Calculated properties

At the rev-vdW-DF2 level, the neutral point defect v(N) (site 2 of 2) in Al₄N₂PAs (No. 156) (32-atom supercell) shows a density of states within about 0.4 eV of the Fermi energy of 0.134 states/eV per atom.